Computed values

Formula	Space group	System	Functional	Cell volume per atom [Å³/atom]
tetragonal PdPtSi	P4/nmm, No. 129	-	MACE-MPA-0 (machine-learned potential)	15.6
cubic Pt<sub>7</sub>Al	Fm-3m, No. 225	uniaxially strained by +3% along [111]	r2SCAN meta-GGA	15.2
tetragonal Sc<sub>5</sub>InN<sub>6</sub>	P4/mmm, No. 123	-	DFT (PBEsol)	11.4
tetragonal NiCo<sub>4</sub>	I4/mmm, No. 139	-	r2SCAN meta-GGA	10.8
trigonal CuScSe<sub>2</sub>	P3m1, No. 156	-	HSE06 hybrid DFT	21.2
tetragonal In<sub>2</sub>BiP	P-4m2, No. 115	-	PBEsol+D3	30.3
orthorhombic Zr<sub>2</sub>Zn<sub>3</sub>Al<sub>3</sub>	Pmmm, No. 47	biaxially strained by +1.5% in the (100) plane	DFT (PBEsol)	16.7
orthorhombic AgZn<sub>5</sub>	Cmmm, No. 65	uniaxially strained by -2.25% along [010]	MACE-MPA-0 (machine-learned potential)	15.2